First-principles data

cubic Ag2O | PBEsol | unit cell dimension a 4.704 angstrom | ρ 7.396 g/cm3 | average nearest-neighbor distance 2.037 angstrom | shortest bond length from Ag to its first coordination sphere 2.037 angstrom | first-shell Ag bond distance (max.) 2.037 angstrom; vs experiment: a = 4.72 Å (cubic, 298 K), density 7200 kg/m³
Nb1 O4 Y1 (P2/c), +0.8% biaxial strain in the (001) plane | PBEsol | unit cell dimension a 5.132 angstrom | lattice parameter b 5.439 angstrom | cell length c 5.255 angstrom | ρ 5.600 g/cm3 | average nearest-neighbor distance 1.970 angstrom | shortest bond length from Y to its first coordination sphere 2.289 angstrom; vs experiment: unstrained Nb1 O4 Y1 (C2/c): density 5.52 g/cm³
Cd1 Cl1 H1 O1 (P63mc), +2.4% uniaxial strain along [11-20] | PBE | unit cell dimension a 3.727 angstrom | cell length c 10.60 angstrom | ρ 4.228 g/cm3 | average nearest-neighbor distance 1.741 angstrom | shortest bond length from Cl to its first coordination sphere 2.701 angstrom | first-shell Cl bond distance (max.) 2.838 angstrom; vs experiment: unstrained Cd1 Cl1 H1 O1 (E0_3 type, P63mc): a = 3.67, c = 10.29 Å
Mo3 Re1 S8 (Imm2), -1% biaxial strain in the (010) plane | PBE+D3(BJ) | unit cell dimension a 3.102 angstrom | lattice parameter b 24.20 angstrom | cell length c 5.398 angstrom | ρ 5.986 g/cm3 | average nearest-neighbor distance 2.388 angstrom | shortest bond length from Re to its first coordination sphere 2.371 angstrom
S10 Sn4 Ta1 (P-3m1), -0.8% uniaxial strain along [1-100] | rVV10 | unit cell dimension a 3.654 angstrom | cell length c 29.42 angstrom | ρ 4.743 g/cm3 | average nearest-neighbor distance 2.585 angstrom | shortest bond length from S to its first coordination sphere 2.545 angstrom | first-shell S bond distance (max.) 2.606 angstrom
wurtzite MgTe, +2% uniaxial strain along [1-100] | PBEsol | unit cell dimension a 4.621 angstrom | cell length c 7.373 angstrom | ρ 3.755 g/cm3 | average nearest-neighbor distance 2.792 angstrom | shortest bond length from Mg to its first coordination sphere 2.792 angstrom | first-shell Mg bond distance (max.) 2.802 angstrom; vs experiment: unstrained MgTe (wurtzite, P63mc): a = 4.53, c = 7.406 Å (300 K), density 3.85 g/cm³
Cl6 Cs1 Cu2 Li1 (I-4m2), at 1.5 GPa | r²SCAN | unit cell dimension a 6.754 angstrom | cell length c 9.879 angstrom | ρ 3.535 g/cm3 | average nearest-neighbor distance 2.484 angstrom
Cs1 O6 Si2 V1 (Pmn21) | PBE+U | unit cell dimension a 7.648 angstrom | lattice parameter b 4.666 angstrom | cell length c 8.958 angstrom